DFT results

DFT (r2SCAN) run on SrMg2Zn2(100) surface in I4/mmm, 8.8-Å-thick slab finished: electron work function = 3.32 eV
hybrid DFT (HSE06) run on YNi4Ga2Al(10-10) surface in R-3m, 4.6-Å-thick slab finished: DOS within ~0.2 eV of EF = 0.489 states/eV per atom
r2SCAN+SOC run on Ba6Au2Al(100) surface in Fmmm, 8.5-Å-thick slab finished: electron work function = 2.44 eV
r2SCAN+SOC run on TiIn3(100) surface in I4/mmm, 4.2-Å-thick slab (remark: doubtful) finished: DOS within ~0.2 eV of EF = 0.898 states/eV per atom
rVV10 run on CuMnBr6 in C2/m (remark: doubtful: the cells may differ in a second way, such as a distortion that only some of them made, so their differences needn't come from the stated change) finished: DOS within ~0.4 eV of EF = 0.569 states/eV per atom, spin polarization P close to the Fermi level = 32.74 %
r2SCAN+rVV10 run on HfTa2SnSe8 in P2/m, two-dimensional (2D) nanosheet, 1-layer finished: cleavage energy = 0.31 J/m2
hybrid DFT (HSE06) run on Na3Sr2CaSb2Bi(010) surface in Amm2, 13.9-Å-thick slab finished: calculated min. direct gap = 0.802 eV
DFT (r2SCAN) run on Y2Rh2Au in P4/mbm finished: cell volume per atom = 20.1 A^3/atom
r2SCAN+rVV10 run on CrIr3 in Pmmn, neutral Ir vacancy (site 1 of 2), 32-atom cell, Cr-rich finished: energy of formation = 1.35 eV
MACE-MPA-0 (machine-learned potential) run on Fe2Ga3(0001) surface in P-3m1, 14.6-Å-thick slab finished: γ_surf = 1.30 J/m2
hybrid DFT (HSE06) run on Zr2Co3Al in P63/mmc, (10-10) surface, 13.1 Å film finished: DOS within ~0.2 eV of EF = 0.615 states/eV per atom
DFT-PBEsol run on La4Ga3Sn in Pmm2, neutral vacant Ga site (Vac_{Ga}) (site 1 of 3), supercell of 32 atoms finished: DOS within ~0.4 eV of EF = 1.059 states/eV per atom
DFT-PBEsol run on Pt4CuSn in C2/m, (010) surface, 9.4 Å film finished: DOS within ~0.2 eV of EF = 0.679 states/eV per atom
r2SCAN+rVV10 run on ZnBi2O4(010) surface in C2/m, 8.5-Å-thick slab finished: γ_surf = 0.86 J/m2
hybrid DFT (HSE06) run on InAlSe2(010) surface in P-1, 10.1-Å-thick slab finished: calculated min. direct gap = 2.053 eV
vdW-DF2 run on Ta6Ir5Ru3Al2 in I4mm (remark: doubtful: it includes the strain energy of another functional's geometry) finished: ΔH_mix relative to Ta3Ru4Al (P4/mmm) and Ta3Ir4Al (P4/mmm) = 26.74 meV/atom